Simulation summary

Calculations on Cu2GaAlTe4 in #82 with HSE06 hybrid DFT yield a total magnetic moment per atom of 0.00 Bohr magnetons per atom. Calculations on BaLuHO2 in #154 with r2SCAN meta-GGA yield a total magnetic moment per atom of 0.00 Bohr magnetons per atom. With HSE06 hybrid DFT, we obtain for Ba3CdSi2 in P21/c a total magnetic moment per atom of 0.00 Bohr magnetons per atom. Calculations on BaMgF4 in Cmc21 with r2SCAN+rVV10 yield a total magnetic moment per atom of 0.00 Bohr magnetons per atom. Calculations on LaPd4Te2 in #136 with r2SCAN meta-GGA yield a total magnetic moment per atom of 0.00 Bohr magnetons per atom. With r2SCAN meta-GGA, we obtain for Li2Tl2GeS4 in #21 a total magnetic moment per atom of 0.00 Bohr magnetons per atom. With r2SCAN+U+rVV10, we obtain for Ni4MnRe2As4TeO26 in #143 (remark: the magnetic order is undecided) a total magnetic moment per atom of 0.03 Bohr magnetons per atom. Calculations on LiHgGaS3 in #9 with HSE06 hybrid DFT yield a total magnetic moment per atom of 0.00 Bohr magnetons per atom. With r2SCAN meta-GGA, we obtain for Na2Ti4O9 in C2/m a total magnetic moment per atom of 0.00 Bohr magnetons per atom. With r2SCAN meta-GGA, we obtain for BaSrZr2Nb2Ge2O2 in #129 (remark: the magnetic order is undecided) a total magnetic moment per atom of 0.00 Bohr magnetons per atom. With HSE06 hybrid DFT, we obtain for La4Al6O15 in #15 a total magnetic moment per atom of 0.00 Bohr magnetons per atom. Calculations on MnP2O7 in #2 with r2SCAN+U yield a total magnetic moment per atom of 0.00 Bohr magnetons per atom. With r2SCAN meta-GGA, we obtain for Ge2IrO6 in #65 a total magnetic moment per atom of 0.00 Bohr magnetons per atom. Calculations on Ca2AuSb in Fm-3m with r2SCAN meta-GGA yield a total magnetic moment per atom of 0.00 Bohr magnetons per atom. With HSEsol, we obtain for Sc23TaTe12S24 in #25 (remark: the magnetic order is undecided) a total magnetic moment per atom of 0.03 Bohr magnetons per atom. With r2SCAN+U, we obtain for AlVO4 in #63 a total magnetic moment per atom of 0.00 Bohr magnetons per atom. Calculations on elpasolite Cs2NaScCl6 with r2SCAN meta-GGA yield a total magnetic moment per atom of 0.00 Bohr magnetons per atom. Calculations on MgAl2GeP4 in Pmn21 with r2SCAN meta-GGA yield a total magnetic moment per atom of 0.00 Bohr magnetons per atom. Calculations on K2Os2O9 in #4 with r2SCAN meta-GGA yield a total magnetic moment per atom of 0.00 Bohr magnetons per atom. With HSE06 hybrid DFT, we obtain for Mg2NiZn2Ge in #12 a total magnetic moment per atom of 0.00 Bohr magnetons per atom. Calculations on Ba2BiInSe5 in #36 with r2SCAN+rVV10 yield a total magnetic moment per atom of 0.00 Bohr magnetons per atom. Calculations on Ba2TeO5 in Pnma with r2SCAN meta-GGA yield a total magnetic moment per atom of 0.00 Bohr magnetons per atom. Calculations on Cd4Ta2O9 in #14 with r2SCAN meta-GGA yield a total magnetic moment per atom of 0.00 Bohr magnetons per atom. Calculations on BaSrC3 in #2 with r2SCAN meta-GGA yield a total magnetic moment per atom of 0.00 Bohr magnetons per atom. With r2SCAN+rVV10, we obtain for MgBeI4 in I222 a total magnetic moment per atom of 0.00 Bohr magnetons per atom. With r2SCAN+rVV10, we obtain for Ba23YBiTh7S56 in Cm a total magnetic moment per atom of 0.00 Bohr magnetons per atom. With r2SCAN meta-GGA, we obtain for ZnBeGe2N4 in I-4 a total magnetic moment per atom of 0.00 Bohr magnetons per atom. With r2SCAN meta-GGA, we obtain for Ca2Fe2N3 in #12 a total magnetic moment per atom of 0.00 Bohr magnetons per atom. Calculations on rock-salt PaAs with r2SCAN meta-GGA yield a total magnetic moment per atom of 0.00 Bohr magnetons per atom. Calculations on GaTi8N4 in I4/m with r2SCAN meta-GGA yield a total magnetic moment per atom of 0.00 Bohr magnetons per atom. Calculations on Sc2VO4 in #2 with r2SCAN meta-GGA yield a total magnetic moment per atom of 0.00 Bohr magnetons per atom. With r2SCAN+rVV10, we obtain for Ta3Te2 in #129 a total magnetic moment per atom of 0.00 Bohr magnetons per atom.